First-principles data

At the revPBE level, cubic RbPbI3 [Pm-3m] shows a theoretical band gap of 1.60 eV. At the revPBE level, orthorhombic ScB₅N₆ [#38] (lattice fixed to that of AlB₅N₆) shows a theoretical smallest direct gap of 1.048 eV. According to PBEsol, orthorhombic WMoCo₅Ir [#38] has a density of states within about 0.2 eV of the Fermi level of 0.811 states/eV per atom, a spin polarisation near the Fermi level of 2.11 % and a largest spin moment on one atom of 0.514 μB. According to SCAN, orthorhombic CuZr [#63] has a density of states within about 0.2 eV of the Fermi level of 0.883 states/eV per atom and a mean Fermi velocity of 2.459 10⁵ m/s.